Formula  Symmetry  Case  Theory  Result
TaAlRu3  Cmcm  -  r²SCAN+SOC  electronic density of states near the Fermi level (within about 0.2 eV) 0.524 states/eV per atom
ScBiS2  C2/c  ε_[010] = -2.4%, uniaxial  DFT-r2SCAN  electronic density of states near the Fermi level (within about 0.2 eV) 0.117 states/eV per atom; uniaxial stress σ (positive in tension) -1.730 GPa